DFT results

hydroxylated monoclinic HfO2(-111), with 2.3 terminal OH and 2.3 bridging OH per nm², surface Hf atom (bonded to 6 O, and to N of the adsorbate; 1.8 Å below the adsorbate-free surface's top heavy atom) beside intact adsorbed NH3, coverage 0.76 per nm² / PBEsol ΔSCF on r2SCAN+rVV10 geometries (remark: its lab check passed, but had no case like this; less sure for a transition metal in a compound) / ΔBE(Hf 4f7/2) vs. the substrate peak: 0.12 eV